Simulation summary

| formula | symmetry | system | method | remark | result |
|---|---|---|---|---|---|
| wurtzite AlN | P63mc | Li on Al's site next to Li on Al's site, charge -1, spin 1/2, about C1 symmetry, nucleus: Li with 3 N at 1.93 to 1.96 Å, part of the defect, 3.1 Å from the atom with the most spin | hybrid DFT (HSE06) | the ground state is unsure | smallest-magnitude principal value of the ⁷Li hyperfine tensor 0.96 MHz; intermediate-magnitude principal value of the ⁷Li hyperfine tensor -1.26 MHz; ⁷Li principal hyperfine coupling constant of largest magnitude -1.28 MHz |
| added P atom in a-Ta50N32O18 | - | initial guess: largest voids, structure relaxed, mean across sites | DFT (r2SCAN) | a learned potential made the glass | Bader charge of P at the saddle point of the lowest-barrier hop -1.32 e; P Bader volume in the transition state for the lowest-barrier migration hop 20.4 Å³; magnetic moment on P at the transition state for the lowest-energy-barrier hop 0 Bohr magnetons; closest-atom distance from P at the transition state of the lowest-barrier diffusion hop 2.37 angstrom |
| monoclinic ZrO2 | P21/c | Rh at the Zr position (Rh_Zr), charge +2, spin 3/2, about C1 symmetry, nucleus: Zr with 7 O at 2.03 to 2.29 Å, 3.8 Å from the atom with the most spin | DD-PBE0 on HSE06 geometries | not checked against measurements; a lower, rearranged state exists | e²qQ/h (⁹¹Zr) -43.4 MHz |
| baddeleyite-type HfO2 | - | Ba–F defect pair (Ba_Hf–F_O), at the O site with 3 Hf neighbors (average distance 2.08 Å), spin moment 0 μB in the +1 charge state and 1 μB in the 0 charge state | DFT (r2SCAN) | one charge is never the lowest (negative U); such values missed their lab check | effective vibrational quantum ħΩ at charge +1 along the generalized coordinate Q between charge states +1 and 0 39 meV; lattice relaxation energy in charge state 0, starting from the relaxed structure of charge state +1 3.70 eV; Huang–Rhys factor in charge state 0, starting from the geometry of charge state +1 130; effective vibrational quantum ħΩ at charge 0 along the generalized coordinate Q between charge states +1 and 0 26 meV |
| amorphous Ga-Zn mixed oxide with a molar Ga-to-Zn ratio of 1:2 | - | O atom (bonded to 1 Ga and 2 Zn; 2.88 Å from the defect) at interstitial H (charge -1; as H on metal; nearest metals Zn at 1.6 Å, Zn at 1.7 Å, Ga at 2.5 Å, Zn at 2.9 Å and Zn at 2.9 Å) | DFT (r2SCAN) | not checked against measurements; a learned potential made the glass; usually not the lowest form at this charge; includes a lasting rearrangement of the glass; without the cell's charged background, about 0.2 eV higher per unit of positive charge; with the core hole its sign may differ | initial-state oxygen 1s core-electron binding energy minus its mean value in the film without defects -0.49 eV; initial-state O 1s core-level binding energy shift relative to the same atom in the defect-free structure 0.01 eV |
| hydroxylated anatase TiO2(001), with 4.7 terminal OH per nm² | - | C atom (bonded to H and 2 C; one of 4 alike) of intact adsorbed benzotriazole, coverage 0.78 per nm² | HSE06 ΔSCF on r²SCAN+rVV10 geometries | not checked against measurements; the real surface's full reconstruction is left out | core-level C 1s binding-energy shift (relative to C bonded to H and 2 C in gaseous benzotriazole, a mean over 4 such atoms) -0.03 eV |
| diamond cubic Si | - | Ge–Cu defect pair (Ge_Si–Cu_i), charge 0, spin 1/2, about C2v symmetry, nucleus: Si with 4 Si at 2.35 to 2.39 Å and 1 Cu at 2.42 Å, 2.42 Å from the atom with the most spin, mean of 2 alike | DD-PBE0 on HSE06 geometries | probably depends on the cell's size | net spin within the atom's Voronoi cell 0.018 electrons |
| amorphous In2O3 | - | O atom (bonded to 3 In; 1.67 Å from the defect) at interstitial H (charge -1; as a hydroxyl; nearest metals In at 2.5 Å, In at 2.6 Å, In at 2.8 Å, In at 2.8 Å and In at 3.0 Å) | HSE06 on r²SCAN geometries | such values missed their lab check; a learned potential made the glass; it may ionize in a larger cell; metals trap two of the electrons, and in HSE06 such forms are almost never as stable as charge +1; includes a lasting rearrangement of the glass | ¹⁷O quadrupole coupling C_Q (eQV_zz/h) 3.62 MHz |